RPBE predicts that a single W adatom on the Cu(100) surface whose outermost layer is one-quarter Sn (remark: not checked against measurements; the adatom is metastable, as it's lower once it enters or rearranges the surface; the added element's arrangement is assumed) has a lowest hopping diffusion barrier of 0.378 eV and an activation barrier for atomic exchange between the adatom and the surface layer of 0.005 eV.